DFT-PBEsol run on HfVW2 (space group F-43m) finished: intrinsic resistivity at 300 K = 12.0 micro-ohm cm
DFT-r2SCAN run on MgZnO2 (space group R3m), at 5 GPa finished: V/N = 11.4 Å³ per atom
DFT (LDA) run on MgZnCd3Te5 (space group P1) finished: electron band mass = 0.08 m_0
DFT-r2SCAN run on Fe3Ge (space group Pm-3n) finished: ΔHf = -0.07 eV atom⁻¹
r²SCAN+rVV10 run on Sn4SeTe7 (space group Cm) finished: V/N = 32.4 Å³ per atom
rMS-RPBEl run on KBaSeCl (space group P4/mmm) finished: ΔHf = -1.98 eV atom⁻¹
DFT-PBEsol run on Mg2ScCu (space group F-43m) finished: lowest ω_opt(Γ) (< 0 if imaginary) = 119.9 1/cm, electron-phonon interaction constant lambda = 0.249, electronic mean free path ℓ at room temperature = 8.235 nm
DFT-PBEsol run on MgSnO3 (space group R3c) finished: V/N = 11.2 Å³ per atom
DFT-PBEsol run on Rb2NaLiZn2O4 (space group Cm) finished: V/N = 15.0 Å³ per atom
DFT-r2SCAN run on Mg3Hg3Se2S4 (space group Cm) finished: calculated Eg^dir = 1.302 eV
DFT (LDA) run on Y6ZnAg (space group I4/mmm) finished: V/N = 25.6 Å³ per atom
DFT (LDA) run on Ag2B2TeS2Se (space group C2) finished: mh* (harmonic average over directions) = 0.432 m_0, highest phonon frequency at q = 0 for the cell used in the calculation = 684.8 1/cm